Computed values

According to PBEsol, MnFe₂NiB₂ in Fmm2 has a formation energy per atom of -0.4 eV per atom.
According to PBEsol, In6Te7 in P21/m (at 2 GPa) has a unit cell dimension a of 9.764 Å, a b of 4.263 Å, a c lattice constant of 18.13 Å, a volumetric mass density of 7.094 g cm⁻³, an average nearest-neighbor distance of 2.917 Å and a minimum first-shell coordination distance d_min of In of 2.860 Å.
According to MS2, ordered Sn₀.₂₅Si₀.₂₅Ge₀.₅ in P3m1 has a volume per atom of 25 Å^3/atom.
According to PET-OMat-S (machine-learned potential), HfNiGe₂Si₂ in C2 has a softest optical mode frequency at q = 0 (negative if unstable) of -32.03 cm⁻¹.